First-principles data

With PET-MAD-S 1.6 (machine-learned potential), we obtain for BaSrAgAs (F4̄3m, No. 216) a formation energy from the elements of -0.8 eV atom⁻¹.